ScTiWC3 (P3m1) was studied in r²SCAN, where its formation energy equals -0.6 eV per atom. Zr3TaO3NS4 (P21) was studied in r2SCANh, where its formation energy equals -2.4 eV per atom. Within r²SCAN, Cs3SrSiS4I (P21/c) is found to have a formation energy of -1.6 eV per atom. Within r²SCAN, RuSi3B4C3 (P3m1) is found to have a formation energy of 0.0 eV per atom. Within HSEsol, NaInSn3Ge2 (P21212) is found to have a formation energy of 0.0 eV per atom. ZnBeSi2N4 (Pc) was studied in HSE, where its formation energy equals -1.1 eV per atom. BeSiB2P4 (I-4) was studied in r²SCAN, where its formation energy equals -0.4 eV per atom. Within r²SCAN, LiSi6C6 (P3m1) is found to have a formation energy of -0.2 eV per atom. Ba8CuZnGa2N8 (P-1) was studied in optB86b-vdW, where its formation energy equals -0.6 eV per atom. Nd3O4F (R-3m) was studied in r²SCAN, where its formation energy equals -3.8 eV per atom. Fe7TaO12 (Cc) was studied in r²SCAN, where its formation energy equals -1.9 eV per atom. Within r²SCAN, RbIr2B2 (I4/mmm) is found to have a formation energy of -0.3 eV per atom. LiIn3Se4 (Pm-3m) was studied in r²SCAN, where its formation energy equals -0.8 eV per atom. Within DFT-LDA, PrRu4B4 (P42/n) is found to have a formation energy of -0.5 eV per atom. Within r²SCAN, MgSnO2F2 (Pmma) is found to have a formation energy of -2.8 eV per atom. Y3CO (C2) was studied in r²SCAN, where its formation energy equals -1.5 eV per atom.